Calculated properties

a-Al2O3 (7.2 OH/nm²), bis(ethylcyclopentadienyl)ruthenium adsorbed on a full inhibitor layer of aniline (bound by aniline + OH* → C6H6N* + H2O; 4.5 per nm²), less one molecule per cell,, supercell area 1.11 nm², p_gas = 10 Pa / transition-state theory on r²SCAN+rVV10 (remark: not checked against measurements; crowded by its periodic images; one patch of a glass that a learned potential made; the slab has a lower form; with estimated vibrations) / log10 of the equilibrium fractional coverage by the intact molecule, ignoring reactions (250 °C): -8.1
bare TiN(100), Mo(C6H6)2 adsorbed on a full inhibitor layer of aniline (bound by aniline → C6H6N* + ½ H2; 4.5 per nm²), 1.78 nm² cell, gas at 10 Pa / transition-state theory on r²SCAN+rVV10 (remark: not checked against measurements; a structure isn't fully relaxed; with estimated vibrations) / log10 of the equilibrium fractional coverage by the intact molecule, ignoring reactions (250 °C): -7.5
methylated amorphous SiO2 with 2.8 Si-CH3/nm² and 1.4 OH/nm² (model of SiOCH), bis(cyclopentadienyl)ruthenium adsorbed on a full inhibitor layer of butylphosphonic acid (bound by BuPO3H2 + OH* → PC4H10O3* + H2O; 0.7 per nm²), supercell area 1.45 nm², p_gas = 10 Pa / transition-state theory on optB88-vdW//r²SCAN+rVV10 (remark: not checked against measurements; one patch of a glass that a learned potential made; the slab may have a lower form; with estimated vibrations) / log10 of the equilibrium fractional coverage by the intact molecule, ignoring reactions (250 °C): -4.3
bare Ru(0001), methoxo(methyl)bis(methylcyclopentadienyl)hafnium adsorbed on a full inhibitor layer of acetic acid (bound by AcOH → C2H3O2* + ½ H2; 7.6 per nm²), 1.57 nm² cell, gas at 10 Pa / transition-state theory on r²SCAN+rVV10 (remark: not checked against measurements; with estimated vibrations) / log10 of the equilibrium fractional coverage by the intact molecule, ignoring reactions (250 °C): -9.9
amorphous Si3N4, surface groups: 4.3 NH2/nm² + 4.3 NH/nm², tetrakis(dimethylamido)hafnium adsorbed on a full inhibitor layer of dichlorodimethylsilane (bound by SiMe2Cl2 + H* → SiC2H6Cl* + HCl; 2.6 per nm²), supercell area 1.16 nm², p_gas = 10 Pa / transition-state theory on rev-vdW-DF2//r²SCAN+rVV10 (remark: not checked against measurements; one patch of a glass that a learned potential made; the slab has a lower form; with estimated vibrations) / log10 of the equilibrium fractional coverage by the intact molecule, ignoring reactions (250 °C): -9.6
a-HfO2 (6.7 OH/nm²), bis(ethylcyclopentadienyl)ruthenium adsorbed on a full inhibitor layer of bis(dimethylamino)dimethylsilane (bound by SiMe2(NMe2)2 + H* → SiC4H12N* + C2H7N; 1.7 per nm²), supercell area 1.19 nm², p_gas = 10 Pa / transition-state theory on optB88-vdW//r²SCAN+rVV10 (remark: not checked against measurements; one patch of a glass that a learned potential made; with estimated vibrations) / log10 of the equilibrium fractional coverage by the intact molecule, ignoring reactions (250 °C): -5.5
m-ZrO2(-111) hydroxylated with 4.5 bridging OH nm⁻², bis(dimethylamino)dimethylsilane adsorbed, supercell area 1.33 nm², p_gas = 10 Pa / transition-state theory on HSE06-D3(BJ)//r²SCAN+rVV10 (remark: not checked against measurements; includes a rearrangement of the surface) / log10 of the equilibrium fractional coverage by the intact molecule, ignoring reactions (250 °C): -1.2
a-TiO2 (4.1 OH/nm²), H2O adsorbed on a full inhibitor layer of ethanol (bound by EtOH + OH* → C2H5O* + H2O; 4.1 per nm²), supercell area 1.46 nm², p_gas = 10 Pa / transition-state theory on r²SCAN+rVV10 (remark: this method missed its lab check on layers' densities and losses; one patch of a glass that a learned potential made) / log10 of the equilibrium fractional coverage by the intact molecule, ignoring reactions (250 °C): -4.5
bare Mo(110), pentakis(dimethylamido)tantalum adsorbed, 1.12 nm² cell, gas at 10 Pa / transition-state theory on r²SCAN+rVV10 (remark: the adsorbed molecule has a nearly broken bond) / log10 of the equilibrium fractional coverage by the intact molecule, ignoring reactions (250 °C): 0.0
bare Cu(111), butanethiol adsorbed, 0.88 nm² cell, gas at 10 Pa / transition-state theory on r²SCAN+rVV10 / log10 of the equilibrium fractional coverage by the intact molecule, ignoring reactions (250 °C): -2.7
amorphous-like RuO2 layer on Ru(0001) with 3.8 surface OH per nm² (modelling Ru's native oxide), HfCl4 adsorbed, supercell area 1.57 nm², p_gas = 10 Pa / transition-state theory on optB88-vdW//r²SCAN+rVV10 (remark: not checked against measurements; includes a change of the surface's moments; its electronic state is in doubt; one patch of a glass that a learned potential made) / log10 of the equilibrium fractional coverage by the intact molecule, ignoring reactions (250 °C): 0.0
bare Si(100), with buckled dimers (p(2×2)), AsH3 adsorbed, 1.18 nm² cell, gas at 10 Pa / transition-state theory on r²SCAN+rVV10 / log10 of the equilibrium fractional coverage by the intact molecule, ignoring reactions (250 °C): -2.6